DFT results

Q: What does r2SCAN+U give for Li4Ni3Ti3Sb2O16 (C2/m, #12)?
A: The calculated energy gap is 1.0 eV.

Task: estimate the HSE06 result for Zn2SnS4 (I-4, #82).
Answer: calculated energy gap 2.6 eV

Task: estimate the HSEsol result for BaSi2-type barium digermanide.
Answer: calculated energy gap 0.9 eV
In the lab, it shows a band gap of 1.0 eV (orthorhombic).

Task: estimate the HSE06 result for Rb2HgSnSe4 (I-42m, #121).
Answer: calculated energy gap 2.4 eV

Q: What does r2SCAN give for LiCuGe (P-6m2, #187)?
A: The calculated energy gap is 0.0 eV.

Task: estimate the HSE06 result for Ca5Si2N6 (C2/c, #15).
Answer: calculated energy gap 3.3 eV

Task: estimate the r2SCAN result for ZrNiGa (P-62m).
Answer: calculated energy gap 0.0 eV

Task: estimate the rev-vdW-DF2 result for InAsS3 (Cm, #8).
Answer: calculated energy gap 0.9 eV

Task: estimate the r2SCAN result for laurite (ruthenium(IV) sulfide).
Answer: calculated energy gap 0.9 eV
Experiment gives it a band gap of 1.3 eV (pyrite, indirect, approximate, optical absorption).

Task: estimate the r2SCAN+rVV10 result for Ba2NiZn (R3m).
Answer: calculated energy gap 0.0 eV

Q: What does HSE06 give for Li7TaO6 (R3, #146)?
A: The calculated energy gap is 6.1 eV.

Q: What does r2SCAN+rVV10 give for CaLaO2(O2) (Cm)?
A: The calculated energy gap is 0.1 eV.